Within PBEsol on HSE06 geometries, a Cr_{i}-B_{Si} pair in Si-I (charge 0, spin 5/2, about C3v symmetry, nucleus: Si with 4 Si at 2.34 to 2.46 Å and 1 Cr at 2.48 Å, 2.48 Å from the atom with the most spin, mean of 3 alike) (remark: the isotropic part lacks core polarization) is found to have an isotropic hyperfine interaction with the ²⁹Si nucleus of 3.78 MHz and a ²⁹Si dipolar hyperfine coupling T (A∥ = a_iso + 2T) of -1.12 MHz.